{"compound": "TiN (titanium nitride)", "space_group": "#225", "system": "close-packed A-type step (square microfacet) on the Ti-terminated (111) surface, unreconstructed, one layer high, from the vicinal (112) surface with terraces 6.9 Å wide, second lowest-energy edge termination in PBEsol at midway chemical potentials, whose least coordinated atom is Ti with 3 neighbours, with 0.33 more N atoms per period than the crystal and its terraces would have", "method": "GGA-PBEsol", "remark": "such dipoles came out smaller than the few measured ones", "dipole moment per step-edge period μ_step (positive for a work function decrease) [D]": 0.445}
{"compound": "Ni", "space_group": "#225", "system": "[011] step on the (100) surface, unreconstructed, one layer high, from the vicinal (7 -1 1) surface with terraces 8.6 Å wide", "method": "GGA-PBEsol", "remark": "such dipoles came out smaller than the few measured ones", "dipole moment per step-edge period μ_step (positive for a work function decrease) [D]": 0.072}
{"compound": "Ir", "space_group": "#225", "system": "[1-10] step on the (110) surface, unreconstructed, one layer high, from the vicinal (7 7 -1) surface with terraces 13.4 Å wide", "method": "GGA-PBEsol", "remark": "rough, as it depends on the slab's thickness; such dipoles came out smaller than the few measured ones", "dipole moment per step-edge period μ_step (positive for a work function decrease) [D]": -0.055}
{"compound": "WSi2 (tungsten silicide)", "system": "[1-11] step on the (110) surface, C11b structure, unreconstructed, one layer high, from the vicinal (4 3 -1) surface with terraces 13.7 Å wide, third lowest-energy edge termination in PBEsol at midway chemical potentials, whose least coordinated atom is W with 5 neighbours, with 1 fewer Si atom per period than the crystal and its terraces would have", "method": "GGA-PBEsol", "remark": "such dipoles came out smaller than the few measured ones", "dipole moment per step-edge period μ_step (positive for a work function decrease) [D]": 0.368}